Computed values

Crystal & Symmetry & Case & Method & Remark & Result \\
\hline
CrTi$_2$Hf$_3$N$_6$ & Pm, no. 6 & - & LDA & - & mean density of states in a window of roughly ±0.4 eV centred on E$_F$ 0.414 states/eV per atom; DOS spin polarization near E$_F$ 1.01 %; highest spin magnetic moment among all atomic sites 1.636 μ_B \\
GePtS$_2$Se$_2$ & P3m1, no. 156 & - & r²SCAN & - & mean density of states in a window of roughly ±0.4 eV centred on E$_F$ 0.135 states/eV per atom \\
ordered MoVS$_{3.5}$Se$_{0.5}$ & Pm, no. 6 & uniaxial ε_[001] = -3%, ε$_⊥$ = 0 & r²SCAN+rVV10 & - & mean density of states in a window of roughly ±0.4 eV centred on E$_F$ 0.190 states/eV per atom; DOS spin polarization near E$_F$ -43.12 %; highest spin magnetic moment among all atomic sites 0.923 μ_B \\
V$_2$MoHfS$_8$ & P2/m, no. 10 & - & LDA & - & mean density of states in a window of roughly ±0.4 eV centred on E$_F$ 0.652 states/eV per atom \\
ZrNbN2 & P4/mmm & - & r²SCAN & - & mean density of states in a window of roughly ±0.4 eV centred on E$_F$ 0.412 states/eV per atom \\
Mo3SnS4Se4 & Pmm2 & -0.75% biaxial strain in the (010) plane & LDA & - & mean density of states in a window of roughly ±0.4 eV centred on E$_F$ 0.239 states/eV per atom \\
PtCoFe$_2$ & Amm2, no. 38 & uniaxial strain ∥ [001]: +3% & r²SCAN & - & mean density of states in a window of roughly ±0.4 eV centred on E$_F$ 0.697 states/eV per atom; DOS spin polarization near E$_F$ -64.94 %; highest spin magnetic moment among all atomic sites 3.200 μ_B \\
Fe$_3$RuW$_2$ & Ama2, no. 40 & (010) in-plane biaxial strain of +1% & PW91 & doubtful & mean density of states in a window of roughly ±0.4 eV centred on E$_F$ 1.141 states/eV per atom; DOS spin polarization near E$_F$ 6.48 %; highest spin magnetic moment among all atomic sites 1.305 μ_B \\